amorphous InGaZnO4 (cooled at 3 K/ps), Ga atom (neighbours O at 1.82, 1.85 and 1.87 Å; nearest metal Zn at 3.04 Å; 1.8 Å from the defect) with the most spin in its sphere at an O vacancy (charge +1; the missing O was bonded to 1 In and 2 Ga; nearest metals Ga at 1.8 Å, Ga at 2.0 Å, In at 2.5 Å, In at 3.2 Å and Ga at 3.7 Å) by LAK on r2SCAN geometries (remark: a learned potential made the glass; this form is never the stable one in HSE06) => s-like net spin within the atom's PAW radius 0.052 electrons, p component of the local spin magnetization in the PAW sphere 0.073 electrons, l = 2 spin population in the atom's PAW augmentation sphere 0.010 electrons